DFT results

Crystal & Space group & System & Theory & Remark & Result \\
\hline
hexagonal RuTmP & #189 & - & DFT (r2SCAN) & 4f moments left out & net magnetic moment 0.0 μB per atom \\
beta-GaSe & - & Co(i) & the study of a defect in DD-RSH-CAM (with r2SCAN+rVV10's lattice and size correction) & - & defect's donor level by DD-RSH-CAM, below the conduction-band bottom 0.45 eV; defect's deepest level by DD-RSH-CAM, from the nearer band edge 0.45 eV \\
tetragonal InGd & #123 & (101) surface plane & DFT (r2SCAN) & - & work function 3.6 eV \\
hexagonal CaSO4 & #180 & - & G0W0@r2SCAN & - & calculated band gap by G0W0 9.39 eV \\